Formula & Space group & Case & Method & Remark & Result \\
\hline
tetragonal NbCo$_3$ & I4/mmm, #139 & at 6 GPa & LAK & doubtful: the cell isn't fully relaxed & density of states within about 0.2 eV of the Fermi energy 0.715 states/eV per atom; mean Fermi velocity ⟨v$_F$⟩ 2.978 10⁵ m/s; spin polarization ratio near the Fermi energy -53.06 %; largest atomic spin magnetic moment 1.596 μB \\
BaRh2Sn & Pmmn & - & DFT-HSE06 & - & density of states within about 0.2 eV of the Fermi energy 0.391 states/eV per atom; energy per atom referenced to the R$\bar{3}$m structure 18.92 meV/atom \\
SnGe3C & Imm2 & - & MACE-MPA-0 (machine-learned potential) & without LO-TO splitting & highest Γ-point phonon frequency 505 cm^-1 \\
monoclinic CaAu$_2$GeS$_2$Se$_2$ & C2, #5 & +2.4% biaxial strain in the (100) plane & MACE-MPA-0+D3(BJ) (machine-learned potential) & - & volume 24.6 Å^3/atom \\
trigonal ZrAs$_2$O$_6$F$_2$ & P$\bar{3}$m1, #164 & -2.4% uniaxial strain along [0001] & GW (G₀W₀@HSE06) & - & calculated energy band gap 7.36 eV \\
triclinic InGa$_2$BP$_4$ & P1, #1 & - & DFT-HSE06 & - & volume 19.3 Å^3/atom \\
rhombohedral CuSc$_4$MnSe$_8$ & R3m, #160 & - & DFT-PBEsol & - & total magnetic moment per atom 0.29 μ_B/atom \\
orthorhombic Cu$_4$In$_4$Se$_7$S & Imm2, #44 & - & WC & - & calculated energy band gap 0.00 eV \\